Crystal	Space group	Theory	Result
Y3Sb2Se	Immm	DFT-LDA	density of states within about 0.2 eV of the Fermi energy 0.313 states/eV per atom
lithium permanganate	Cmcm	r²SCANh	calculated band gap 2.5 eV
Ag1 K1 Na2 O2	I4/mmm	HSE06 hybrid DFT	calculated minimum vertical band gap 3.609 eV
TiMnFe2Ir2Al2	P-4m2	DFT (PBEsol)	cell length a 4.150 Å; lattice parameter c 5.884 Å; ρ 10.70 g/cm^3; average distance from each atom to its closest neighbor 2.533 Å